First-principles data

Within DFT (r2SCAN), Zr<sub>6</sub>InBi (space group Amm2) is found to have a computed band gap in the presence of spin-orbit coupling of 0.00 eV. Within DFT (r2SCAN), V<sub>4</sub>IrGaC<sub>2</sub> (space group P-6m2) is found to have a computed band gap in the presence of spin-orbit coupling of 0.00 eV. BaPtN (space group P42/mmc) was studied in DFT (r2SCAN), where its computed band gap in the presence of spin-orbit coupling equals 0.00 eV. Within DFT (r2SCAN), NbPt8Al2 (space group C2/m) is found to have a computed band gap in the presence of spin-orbit coupling of 0.00 eV. ThRhP (space group P6<sub>3</sub>/mmc) was studied in hybrid DFT (HSE06), where its computed band gap in the presence of spin-orbit coupling equals 0.00 eV. Y<sub>4</sub>CoPt (space group C2/c) was studied in DFT (r2SCAN), where its computed band gap in the presence of spin-orbit coupling equals 0.00 eV. InNbSeS (space group P3m1) was studied in hybrid DFT (HSE06), where its computed band gap in the presence of spin-orbit coupling equals 0.00 eV. Au<sub>2</sub>InTe<sub>3</sub> (space group Cc) was studied in hybrid DFT (HSE06), where its computed band gap in the presence of spin-orbit coupling equals 0.00 eV.